tetragonal Al$_{2}$PSb (space group #115)
functional: DFT-PBE
volume: 25 Å3/atom

CuAu-ordered Ga$_{2}$PAs, +2% biaxial strain parallel to (100), zero out-of-plane strain
functional: HSE06@PBE
calculated lowest direct bandgap: 1.151 eV
experiment: GaP0.5As0.5 (alloy, F-43m): smallest direct gap = 2.04 eV (polycrystal, 1e+17 carriers per cm³, 300 K, electroreflectance)

rhombohedral Ru$_{4}$Ge$_{3}$Si (space group #146)
functional: PET-OMat-S (machine-learned potential)
lowest q = 0 optical phonon frequency ν$_{opt}$ (minus sign if imaginary): 114.1 cm^-1

fcc titanium
functional: GFN1-xTB (tight binding)
relative energy vs. the P6/mmm polymorph: -164.8 meV per atom

orthorhombic TaOTe (space group #31), cell parameters taken from TaOSe
functional: DFT-PBEsol
mean nearest-neighbour (NN) spacing: 2.242 Å
Te-site bond length averaged over the 3 nearest neighbours: 2.787 Å

As$_{2}$Te$_{3}$ (arsenic tritelluride), freestanding sheet
functional: DFT-r2SCAN
CBM depth below vacuum: 4.2 eV

rhombohedral AuCrO$_{2}$ (space group #166), cell parameters taken from AgCrO$_{2}$
functional: DFT-r2SCAN
lowest q = 0 optical phonon frequency ν$_{opt}$ (minus sign if imaginary): 113.5 cm^-1

trigonal CsLiS$_{2}$ (space group #156)
functional: DFT-PBE
E$_{form}$: -0.7 eV/atom

cubic HfPtSi (space group #216), +1% equibiaxial strain in (110)
functional: MS2
E$_{strained}$ − E$_{unstrained}$: 3.182 meV per atom
average in-plane stress (σ$_{xx}$ + σ$_{yy}$)/2 (tensile > 0): 2.826 GPa

monoclinic InAlS$_{3}$ (space group #8)
functional: revPBE+D3(BJ)
hole effective mass m$_{h}$* harmonically averaged over directions: 0.674 m_0

rock salt europium(II) oxide
functional: DFT (LDA)
average electron speed at the Fermi level: 1.388 10⁵ m/s
largest on-site spin moment: 6.666 μ_B
experiment: ordered moment = 6.9 μB (rock salt, for Eu)

trigonal InB$_{3}$N$_{3}$P (space group #156)
functional: PBE+D3
calculated energy gap: 0.0 eV